{"formula": "the reaction CH3CCHC(CH2)O* + O* → CH2CCHC(CH2)O* + OH* on Mo(110)", "xc": "harmonic transition-state theory on rev-vdW-DF2", "remark": "this method missed its lab check on barriers", "log10 of the forward rate constant in s⁻¹ at 200 °C, per site at unit coverages": -1.9, "log10 of the forward rate constant in s⁻¹ at 300 °C, per site at unit coverages": 0.7, "log10 of the forward rate constant in s⁻¹ at 400 °C, per site at unit coverages": 2.5, "log10 of the site-normalized backward rate constant in s⁻¹ at unit coverages, 300 °C": 8.7}
{"formula": "scission of surface-bound RuH(PF2)(PF3) into surface-bound RuH(PF3) and PF2 on Ru(0001)", "xc": "harmonic transition-state theory on RPBE//rev-vdW-DF2", "remark": "the barrier may be too low, as DFT didn't follow the whole path; an earlier saddle may be higher", "log10 of the rate constant of the forward reaction in s⁻¹ at 200 °C": 4.7, "log10 of the rate constant of the forward reaction in s⁻¹ at 300 °C": 6.1, "log10 of the rate constant of the forward reaction in s⁻¹ at 400 °C": 7.1}
{"formula": "CH2N(ads) → HCN(ads) + H(ads) on IrAl(110) with mixed Al/Ir termination", "xc": "harmonic transition-state theory on optB88-vdW//rev-vdW-DF2", "remark": "the same calculation in rev-vdW-DF2 missed its lab check on barriers", "log10 of the rate constant of the forward reaction in s⁻¹ at 200 °C": 1.3, "log10 of the rate constant of the forward reaction in s⁻¹ at 300 °C": 3.4, "log10 of the rate constant of the forward reaction in s⁻¹ at 400 °C": 4.9, "log10 of the site-normalized backward rate constant in s⁻¹ at unit coverages, 300 °C": 4.6}
{"formula": "the reaction Mo(NH2)Br3* → MoBr3* + NH2* on Mo/N-terminated β-Mo2N(001)", "xc": "harmonic transition-state theory on rev-vdW-DF2", "remark": "this method missed its lab check on barriers; a reactant or product has no intact minimum; further bonds break past the saddle", "log10 of the rate constant of the forward reaction in s⁻¹ at 200 °C": 1.9, "log10 of the rate constant of the forward reaction in s⁻¹ at 300 °C": 3.9, "log10 of the rate constant of the forward reaction in s⁻¹ at 400 °C": 5.2}
{"formula": "the reaction Si2H6* → SiH3SiH2* + H* on Rh(111) precovered with 1.9 acac per nm²", "case": "1.57 nm² cell, acac: acetylacetonate", "xc": "harmonic transition-state theory on RPBE//rev-vdW-DF2", "remark": "an adsorbed state may be short-lived; only a state on top of the layer, and a chemisorbed one may have been missed; it may split as it lands; the saddle is mainly another motion than the bond's breaking; the reactant is unbound in this method, so this means little", "log10 of the rate constant of the forward reaction in s⁻¹ at 200 °C": 0.7, "log10 of the rate constant of the forward reaction in s⁻¹ at 300 °C": 2.5, "log10 of the rate constant of the forward reaction in s⁻¹ at 400 °C": 3.8}
{"formula": "NO* → N* + O* on W(110)", "xc": "harmonic transition-state theory on optB88-vdW//rev-vdW-DF2", "remark": "the same calculation in rev-vdW-DF2 missed its lab check on barriers; the saddle has no imaginary mode on a rigid slab; the saddle is mainly another motion than the bond's breaking", "log10 of the rate constant of the forward reaction in s⁻¹ at 200 °C": 12.6, "log10 of the rate constant of the forward reaction in s⁻¹ at 300 °C": 12.6, "log10 of the rate constant of the forward reaction in s⁻¹ at 400 °C": 12.6, "log10 of the site-normalized backward rate constant in s⁻¹ at unit coverages, 300 °C": -17.4}
{"formula": "the reaction SiH2N(CH3)2* → N(CH3)2* + SiH2* on Si-terminated C49-TiSi2(021) (axes a < c < b)", "xc": "harmonic transition-state theory on r²SCAN+rVV10//rev-vdW-DF2", "remark": "the same calculation in rev-vdW-DF2 missed its lab check on barriers; no saddle was found on the path", "log10 of the rate constant of the forward reaction in s⁻¹ at 200 °C": 11.5, "log10 of the rate constant of the forward reaction in s⁻¹ at 300 °C": 12.1, "log10 of the rate constant of the forward reaction in s⁻¹ at 400 °C": 12.6, "log10 of the site-normalized backward rate constant in s⁻¹ at unit coverages, 300 °C": 8.2}
{"formula": "elementary step CHCHC* → CHCC* + H* on the N-terminated (10-11) surface of ε-phase TaN", "xc": "harmonic transition-state theory on optB88-vdW//rev-vdW-DF2", "remark": "the same calculation in rev-vdW-DF2 missed its lab check on barriers; a much lower path may exist", "log10 of the rate constant of the forward reaction in s⁻¹ at 200 °C": -1.8, "log10 of the rate constant of the forward reaction in s⁻¹ at 300 °C": 1.0, "log10 of the rate constant of the forward reaction in s⁻¹ at 400 °C": 2.9, "log10 of the site-normalized backward rate constant in s⁻¹ at unit coverages, 300 °C": -4.9}
{"formula": "scission of surface-bound CH2OH into surface-bound CH2 and OH on Cu(111)", "xc": "harmonic transition-state theory on rev-vdW-DF2", "remark": "this method missed its lab check on barriers", "log10 of the rate constant of the forward reaction in s⁻¹ at 200 °C": 3.8, "log10 of the rate constant of the forward reaction in s⁻¹ at 300 °C": 5.5, "log10 of the rate constant of the forward reaction in s⁻¹ at 400 °C": 6.6, "log10 of the site-normalized backward rate constant in s⁻¹ at unit coverages, 300 °C": 3.4}
{"formula": "SiHCH2CHCH2* -> SiCH2CHCH2* + H* on RhSi(011) with the MnP structure, Si-terminated, in the b < a < c setting", "xc": "harmonic transition-state theory on RPBE//rev-vdW-DF2", "remark": "the saddle has no imaginary mode on a rigid slab", "log10 of the rate constant of the forward reaction in s⁻¹ at 200 °C": 11.4, "log10 of the rate constant of the forward reaction in s⁻¹ at 300 °C": 11.8, "log10 of the rate constant of the forward reaction in s⁻¹ at 400 °C": 12.1, "log10 of the site-normalized backward rate constant in s⁻¹ at unit coverages, 300 °C": 8.9}
{"formula": "reaction Ti(N(CH3)2)CpN* → TiCpN* + N(CH3)2* on N/Ti-terminated TiN(100)", "xc": "harmonic transition-state theory on r²SCAN+rVV10//rev-vdW-DF2", "remark": "the same calculation in rev-vdW-DF2 missed its lab check on barriers", "log10 of the rate constant of the forward reaction in s⁻¹ at 200 °C": -5.6, "log10 of the rate constant of the forward reaction in s⁻¹ at 300 °C": -2.3, "log10 of the rate constant of the forward reaction in s⁻¹ at 400 °C": 0.1, "log10 of the site-normalized backward rate constant in s⁻¹ at unit coverages, 300 °C": 6.8}
{"formula": "splitting of chemisorbed Ni(CO) into a nickel adatom and adsorbed CO on Ni(111)", "xc": "harmonic transition-state theory on rev-vdW-DF2", "remark": "this method missed its lab check on barriers; the saddle has no imaginary mode on a rigid slab", "log10 of the rate constant of the forward reaction in s⁻¹ at 200 °C": 11.7, "log10 of the rate constant of the forward reaction in s⁻¹ at 300 °C": 11.9, "log10 of the rate constant of the forward reaction in s⁻¹ at 400 °C": 12.0, "log10 of the site-normalized backward rate constant in s⁻¹ at unit coverages, 300 °C": 11.4}
{"formula": "the reaction SiHCH3* → CH3* + SiH* on Si-terminated tetragonal MoSi2(112)", "xc": "harmonic transition-state theory on RPBE//rev-vdW-DF2", "log10 of the rate constant of the forward reaction in s⁻¹ at 200 °C": 1.3, "log10 of the rate constant of the forward reaction in s⁻¹ at 300 °C": 3.2, "log10 of the rate constant of the forward reaction in s⁻¹ at 400 °C": 4.6}
{"formula": "the reaction Ir(CH2CHCH2)2* + O* → Ir(CH2CHCH2)* + CH2CH(CH2)O* on Ir(211)", "xc": "harmonic transition-state theory on rev-vdW-DF2", "remark": "this method missed its lab check on barriers; only an estimate, as no saddle converged", "log10 of the forward rate constant in s⁻¹ at 200 °C, per site at unit coverages": -14.0, "log10 of the forward rate constant in s⁻¹ at 300 °C, per site at unit coverages": -9.1, "log10 of the forward rate constant in s⁻¹ at 400 °C, per site at unit coverages": -5.7, "log10 of the site-normalized backward rate constant in s⁻¹ at unit coverages, 300 °C": -1.3}
{"formula": "the reaction Cu(cyclo[CCHCHCHCH])* → Cu* + cyclo[CCHCHCHCH]* on Al-terminated θ-CuAl2(001)", "xc": "harmonic transition-state theory on RPBE//rev-vdW-DF2", "remark": "the saddle has no imaginary mode on a rigid slab; the surface itself rearranges", "log10 of the rate constant of the forward reaction in s⁻¹ at 200 °C": 10.8, "log10 of the rate constant of the forward reaction in s⁻¹ at 300 °C": 11.1, "log10 of the rate constant of the forward reaction in s⁻¹ at 400 °C": 11.3}
{"formula": "Al(N(CH3)2)2(ad) + ScI3(ad) → Al(N(CH3)2)2I(ad) + ScI2(ad) on Al3Sc(111) (Al/Sc-terminated)", "xc": "harmonic transition-state theory on rev-vdW-DF2", "remark": "this method missed its lab check on barriers", "log10 of the forward rate constant in s⁻¹ at 200 °C, per site at unit coverages": 1.6, "log10 of the forward rate constant in s⁻¹ at 300 °C, per site at unit coverages": 3.3, "log10 of the forward rate constant in s⁻¹ at 400 °C, per site at unit coverages": 4.5, "log10 of the site-normalized backward rate constant in s⁻¹ at unit coverages, 300 °C": 12.5}
{"formula": "the reaction SiI2N(CH3)2* → N(CH3)2* + SiI2* on Si-terminated TaSi2(10-12)", "xc": "harmonic transition-state theory on RPBE//rev-vdW-DF2", "log10 of the rate constant of the forward reaction in s⁻¹ at 200 °C": 6.4, "log10 of the rate constant of the forward reaction in s⁻¹ at 300 °C": 7.6, "log10 of the rate constant of the forward reaction in s⁻¹ at 400 °C": 8.4, "log10 of the site-normalized backward rate constant in s⁻¹ at unit coverages, 300 °C": 7.9}
{"formula": "SiI2CH3(ads) → SiICH3(ads) + I(ads) on Si-terminated NbSi2(10-12)", "xc": "harmonic transition-state theory on rev-vdW-DF2", "remark": "this method missed its lab check on barriers", "log10 of the rate constant of the forward reaction in s⁻¹ at 200 °C": 11.6, "log10 of the rate constant of the forward reaction in s⁻¹ at 300 °C": 11.8, "log10 of the rate constant of the forward reaction in s⁻¹ at 400 °C": 11.9, "log10 of the site-normalized backward rate constant in s⁻¹ at unit coverages, 300 °C": 6.9}
{"formula": "Rh(C2H5)(PF3)2(a) → Rh(PF3)2(a) + C2H5(a), RhAl(110), Al/Rh termination", "xc": "harmonic transition-state theory on optB88-vdW//rev-vdW-DF2", "remark": "the same calculation in rev-vdW-DF2 missed its lab check on barriers", "log10 of the rate constant of the forward reaction in s⁻¹ at 200 °C": 9.4, "log10 of the rate constant of the forward reaction in s⁻¹ at 300 °C": 10.0, "log10 of the rate constant of the forward reaction in s⁻¹ at 400 °C": 10.4, "log10 of the site-normalized backward rate constant in s⁻¹ at unit coverages, 300 °C": 5.7}
{"formula": "the reaction WF3* → WF2* + F* on Si-terminated tetragonal WSi2(112)", "xc": "harmonic transition-state theory on r²SCAN+rVV10//rev-vdW-DF2", "remark": "the same calculation in rev-vdW-DF2 missed its lab check on barriers; further bonds break past the saddle", "log10 of the rate constant of the forward reaction in s⁻¹ at 200 °C": 12.1, "log10 of the rate constant of the forward reaction in s⁻¹ at 300 °C": 12.2, "log10 of the rate constant of the forward reaction in s⁻¹ at 400 °C": 12.3, "log10 of the site-normalized backward rate constant in s⁻¹ at unit coverages, 300 °C": -0.7}
{"formula": "reaction acac* → CH3C(CH)O* + CH3CO* on Ni/Si-terminated NiSi(111)", "case": "acac: acetylacetonate", "xc": "harmonic transition-state theory on optB88-vdW//rev-vdW-DF2", "remark": "the same calculation in rev-vdW-DF2 missed its lab check on barriers; the barrier may be too low, as DFT didn't follow the whole path", "log10 of the rate constant of the forward reaction in s⁻¹ at 200 °C": 6.3, "log10 of the rate constant of the forward reaction in s⁻¹ at 300 °C": 7.5, "log10 of the rate constant of the forward reaction in s⁻¹ at 400 °C": 8.4, "log10 of the site-normalized backward rate constant in s⁻¹ at unit coverages, 300 °C": 2.5}